With HSE06//r²SCAN+rVV10, we obtain for 4H-SiC(000-1), with one H on each top C atom, after replacing 12.2 H per nm² by F (0.98 nm² cell) (remark: a rebuilt layer, which a real surface needn't reach; on the hexagonally stacked one of this polytype's two terraces; r2SCAN+rVV10 missed its lab check on level shifts) a highest occupied energy level in the top half of the slab with respect to vacuum of -7.85 eV and a conduction band minimum of the slab's upper half relative to vacuum of -5.51 eV.